First-principles data

YNi2Ga (P63/mmc) was studied in PET-OMat-S (machine-learned potential), where its formation energy from the elements equals -0.56 eV/atom. Cd2Pb2SeTe3 (Amm2, No. 38) was studied in MACE-MPA-0 (machine-learned potential), where its formation energy from the elements equals -0.37 eV/atom. AlAg3Cu4 (Pmm2, No. 25) was studied in PET-OMat-S (machine-learned potential), where its shear modulus (VRH average) equals 25.66 GPa, its Young's modulus (Voigt–Reuss–Hill average) equals 71.58 GPa, its Poisson's ratio (Hill) equals 0.395, its polycrystalline P-wave velocity equals 4.117 km/s, its polycrystalline shear wave velocity equals 1.718 km/s and its Debye temperature ΘD from the average sound velocity equals 237.6 K. RuPdSi (P4/nmm, No. 129) was studied in MS-PBEl (remark: doubtful: it relaxed to a cell whose proportions differ from the given one's by over 8%), where its volume equals 14.4 Å3/atom. MoSn4C5 (P3m1, No. 156) was studied in DFT (PBEsol), where its formation energy from the elements equals 0.81 eV/atom. Within PET-MAD-S 1.6 (machine-learned potential), ScHf3C2Te2 (P-3m1) (P-3m1 order with 17% unlike pairs) is found to have a bulk modulus B of 129 GPa. WCrSe6 (P4/nmm) was studied in vdW-DF-C09, where its DOS near EF (about ±0.4 eV) equals 0.762 states/eV per atom, its near-EF spin polarization equals 39.51 % and its highest spin magnetic moment among all atomic sites equals 1.198 μB. Within DFT (PBEsol), NaBaPbNbO6 (F-43m, No. 216) (remark: without LO-TO splitting) is found to have a highest Γ-point phonon frequency of 809 cm⁻¹. PtNi (Pmmn, No. 59) (+2% [001] uniaxial strain) was studied in optPBE-vdW, where its volume equals 13.7 Å3/atom. Within DFT (PBEsol), Sr2ScRuO6 (P-1, No. 2) is found to have a formation energy from the elements of -2.60 eV/atom. Within DFT (PBEsol), TaRh2 (C2/m, No. 12) is found to have a DOS near EF (about ±0.2 eV) of 0.651 states/eV per atom and a ΔE (vs. Pnma phase) of 12.54 meV per atom. Pd3In2 (Fddd) was studied in DFT (r2SCAN), where its volume equals 17.6 Å3/atom. Within vdW-DF-cx, SrCoCuGe2 (I-4m2) (on the lattice of SrPdCuGe2) is found to have a magnetic moment per atom of 0.18 Bohr magnetons per atom. Within DFT (r2SCAN), H3Se2 (P1) (at 4 GPa) is found to have a hole eff. mass (directional harmonic avg.) of 0.843 mₑ. La3CuHfS7 (P6_3, No. 173) was studied in DFT (PBEsol), where its volume equals 22.6 Å3/atom. Within DFT (r2SCAN), Ta4CrW3N4 (I4mm, No. 107) (+1.5% biaxial strain parallel to (001)) is found to have a volume of 12.3 Å3/atom. Within r²SCAN+D3(BJ), TaNb2MoS8 (Pmm2, No. 25) (+1% [100] uniaxial strain) is found to have a DOS near EF (about ±0.4 eV) of 0.539 states/eV per atom, an E_strained − E_unstrained of 0.997 meV per atom and a tension-positive uniaxial stress of 1.745 GPa. Within MACE-MPA-0 (machine-learned potential), Pb3Sn2CdTe6 (C2/m, No. 12) is found to have a volume of 33.4 Å3/atom. Within DFT (r2SCAN), NiTiO3 (R32) (-3% biaxial strain in the (0001) plane) (remark: not the ground state) is found to have a highest spin magnetic moment among all atomic sites of 1.612 μB, an E_strained − E_unstrained of 20.59 meV per atom and an avg. in-plane stress (+ = tension) of -10.88 GPa. When unstrained NiTiO3 (trigonal, R-3) is measured, the ordered moment is 2.2 μB (for Ni, 4.2 K). Within hybrid DFT (HSE06), Zn2Hg3Te5 (I-4m2, No. 119) (fixed Cd2Hg3Te5 cell) is found to have a calculated smallest direct gap of 0.496 eV. Within hybrid DFT (HSE06), BAl4PSb4 (R3m, No. 160) (remark: doubtful: it includes the strain energy of another functional's geometry) is found to have a formation energy from the elements of -0.10 eV/atom. Within DFT (r2SCAN), Ta2Se3 (P2_1/m, No. 11) ((001) plane strained biaxially by +3%, remaining dimensions unchanged) is found to have an average nearest-neighbor distance of 2.591 Å, a shortest Se–neighbor distance in the first coordination shell of 2.529 Å and a longest Se–X distance (X = first-shell neighbor) of 3.300 Å. CuAgAs2N4 (I-4, No. 82) was studied in SOGGA, where its calculated VBM–CBM gap equals 0.00 eV. Within PET-MAD-S 1.6 (machine-learned potential), PbHg2SnS4 (Pmmm, No. 47) (remark: without LO-TO splitting) is found to have a highest Γ-point phonon frequency of 232 cm⁻¹.